Calculated properties

Compound & Case & Method & Remark & Energy difference between the two polarisation directions (upward minus downward) [J/m2] \\
\hline
short-circuited Ru(0001)/Hf$_{0.5}$Zr$_{0.5}$O$_{2}$(111)/Ru(0001) capacitor with a polar Pca2_1 film & 6 cation planes thick, ordered alloy, hcp Ru strained to fit the film, abrupt single-domain model, polarization counted from cubic fluorite, with Nb in place of the metal of the electrode's first plane at its top interface & PBEsol with a finer k-mesh on r2SCAN+rVV10 geometries & not checked against measurements & 0.19 \\